First-principles data

LAK on r²SCAN geometries gives a Zn atom (bonded to 5 O; to 4 O without the defect; 2.46 Å from the defect) at interstitial H (charge +1; as a hydroxyl; nearest metals Zn at 2.4 Å, In at 2.4 Å, Zn at 2.5 Å, Zn at 2.7 Å and Zn at 2.7 Å) in amorphous In-Ga-Zn-O (In:Ga:Zn = 1:3:2) (remark: such values missed their lab check; a learned potential made the glass) an electric quadrupole interaction constant C_Q(⁶⁷Zn) of 28.3 MHz.

HSE06 predicts that a pair made of a substitutional O impurity at the N site and a Ga-site vacancy in wurtzite GaN (charge +1, spin 3/2, about Cs symmetry, nucleus: Ga with 4 N at 1.93 to 1.95 Å, 1.93 Å from the atom with the most spin) (remark: a state with opposed spins is lower; the ground state is unsure; the isotropic part lacks core polarization) has a gallium-69 hyperfine parameter along the principal axis of weakest coupling of -33.0 MHz, a ⁶⁹Ga A-tensor eigenvalue of intermediate magnitude of -33.6 MHz and a largest-magnitude principal value of the ⁶⁹Ga hyperfine tensor of -33.9 MHz.